Simulation summary

| crystal | case | theory | remark | ²⁹Si isotropic hyperfine coupling constant [MHz] | silicon-29 dipolar hyperfine coupling constant (A∥ − A_iso)/2 [MHz] |
|---|---|---|---|---|---|
| Si | V_{Si}–Al_{Si}, charge -1, spin 1, about D3d symmetry, nucleus: Si with 4 Si at 2.36 to 2.39 Å, 4.0 Å from the atom with the most spin, mean of 6 alike | DD-PBE0 on HSE06 geometries | the ground state is unsure; the isotropic part lacks core polarization | -3.12 | -0.87 |